ε-Ag3Sn [Pmmn], (001) surface, 5.3 Å film by optB88-vdW → work function φ 4.4 eV
carborundum (SiC) [P6<sub>3</sub>/mmc], (10-10) face, 9.9 Å film by PBEsol → work function φ 6.1 eV; vs measured: SiC (4H, P63mc): work function 4.5 eV
HfSnS3Se, sheet by WC (remark: doubtful) → work function φ 6.2 eV
PdNiSi<sub>2</sub> [Pmn2<sub>1</sub>], (010) face, 16.1 Å film by PBEsol → work function φ 4.8 eV